First-principles data

Compound	Symmetry	Functional	Electron density of states mass [m_e]	Effective density of conduction states at 300 K [per cm³]	Distance to the next conduction band [eV]	Hole mass [m_e]	Hole density of states mass [m_e]	Effective density of valence states at 300 K [per cm³]
SrSn(PO<sub>4</sub>)<sub>2</sub>	C2/m	r2SCAN	0.66	1.4e+19	2.44	2.3	3.3	1.5e+20